{"compound": "β-Si3N4", "system": "C_Si-O_N pair, charge -2, spin 1/2, on the N site with 3 Si at a mean 1.74 Å, about C1 symmetry, nucleus: Si with 4 N at 1.71 to 1.74 Å, 2.51 Å from the atom with the most spin", "method": "PBEsol on HSE06 geometries", "Voronoi spin population of the atom [electrons]": 0.025}
{"compound": "monoclinic HfO2", "system": "Si_Hf-N_i pair, charge 0, spin 1/2, about C1 symmetry, nucleus: Si with 4 O at 1.68 to 1.85 Å and 1 N at 1.87 Å, part of the defect, 1.87 Å from the atom with the most spin", "method": "HSE06", "remark": "this charge is never the stable one", "Voronoi spin population of the atom [electrons]": -0.003, "PAW-sphere s spin population of the atom [electrons]": -0.004, "l = 1 component of the spin population in the atom's PAW sphere [electrons]": -0.006, "d contribution to the site's PAW-sphere spin magnetisation [electrons]": 0.002}
{"compound": "alpha-quartz SiO2", "system": "Mg_Si-N_O pair, charge 0, spin 1/2, about C1 symmetry, nucleus: Si with 4 O at 1.60 to 1.71 Å, 2.87 Å from the atom with the most spin", "method": "HSE06", "Voronoi spin population of the atom [electrons]": 0.007, "l = 1 component of the spin population in the atom's PAW sphere [electrons]": 0.002, "d contribution to the site's PAW-sphere spin magnetisation [electrons]": 0.004}
{"compound": "4H-SiC", "system": "P_Si-Va_Si pair, 4H polytype, charge -2, spin 1/2, on the hexagonal site of Si and the quasi-cubic site of Si, about C1 symmetry, nucleus: P with 4 C at 1.70 to 1.85 Å, part of the defect, 3.73 Å from the atom with the most spin", "method": "HSE06", "Voronoi spin population of the atom [electrons]": -0.001}
{"compound": "diamond cubic Si", "space_group": "Fd-3m", "system": "C_Si-C_i pair, charge 0, spin 1, about D2d symmetry, nucleus: Si with 4 Si at 2.35 Å, 5.49 Å from the atom with the most spin, mean of 8 alike", "method": "DD-PBE0 on HSE06 geometries", "Voronoi spin population of the atom [electrons]": 0.013}
{"compound": "zinc-blende SiGe", "system": "P_Si-Va_Si pair, an ordered alloy, charge 0, spin 1/2, about C1 symmetry, nucleus: Si with 4 Ge at 2.40 to 2.49 Å, 5.81 Å from the atom with the most spin", "method": "r2SCAN on HSE06 geometries", "remark": "the ground state is unsure", "Voronoi spin population of the atom [electrons]": 0.042}